SrNiGe$_2$ (Cmcm, no. 63), (110) surface plane, Sr termination above Ge
functional: r²SCAN
direction-averaged surface stress (tensile positive): 1.2 N/m

Ca$_6$Ag$_{16}$N (Im-3m, no. 229), (110) surface plane, a half-occupied layer of Ag termination above 4 Ag
functional: r²SCAN
direction-averaged surface stress (tensile positive): 0.8 N/m

BaMg$_2$Bi$_2$ (P-3m1, no. 164), (10-10) surface plane, a half-occupied layer of Ba termination above MgBi
functional: r²SCAN+rVV10
direction-averaged surface stress (tensile positive): -0.1 N/m

Ba3Ca2Si2N6 (C2/c), (001) surface, ending in Ba over N
functional: r²SCAN
direction-averaged surface stress (tensile positive): -0.2 N/m

Cs$_2$MoS$_4$ (Pnma, no. 62), (001) surface plane, Cs termination above 2 S
functional: r²SCAN+rVV10
direction-averaged surface stress (tensile positive): 0.1 N/m

monoclinic ZnB2O4 (C2/c), (100) slab, B-terminated, with 2 O beneath
functional: r²SCAN
direction-averaged surface stress (tensile positive): 1.3 N/m

LuCu2 (Imma), (001) surface, ending in 2 Cu over Lu
functional: r²SCAN
direction-averaged surface stress (tensile positive): 0.9 N/m

tetragonal U$_3$Si, (101) surface plane, U termination above USi
functional: r²SCAN
direction-averaged surface stress (tensile positive): 0.2 N/m

GeVTe$_3$ (P-1, no. 2), (01-2) surface plane, Te termination above Ge
functional: r²SCAN+rVV10
direction-averaged surface stress (tensile positive): 0.4 N/m

Rh$_6$Sn$_4$B (P6$_3$/mmc, no. 194), (0001) surface plane, a half-occupied layer of Sn termination above 3 Rh
functional: r²SCAN
direction-averaged surface stress (tensile positive): 1.1 N/m

AgIn2SbTe2 (I-4m2), (112) surface, ending in InTe over AgSb
functional: r²SCAN+rVV10
direction-averaged surface stress (tensile positive): 0.7 N/m

CeErS3 (P21/m), (10-1) surface, ending in S (out of CeS) over S, Er, Ce (out of CeS) and ErS2
functional: r²SCAN
direction-averaged surface stress (tensile positive): 0.4 N/m

marcasite CrSb$_2$, (110) surface plane, Sb termination above Sb and 2 Cr
functional: r²SCAN
direction-averaged surface stress (tensile positive): 1.4 N/m

YbAl$_2$Ge$_2$ (P-3m1, no. 164), (10-12) surface plane, Ge termination above Al
functional: r²SCAN
direction-averaged surface stress (tensile positive): 1.8 N/m

D011 NiAl$_3$, (100) surface plane, Al termination above Ni
functional: r²SCAN
direction-averaged surface stress (tensile positive): 0.8 N/m

Ba$_8$CuIn$_2$ (C2/m, no. 12), (010) surface plane, Ba$_8$CuIn$_2$ termination above Ba$_8$CuIn$_2$
functional: r²SCAN
direction-averaged surface stress (tensile positive): 0.3 N/m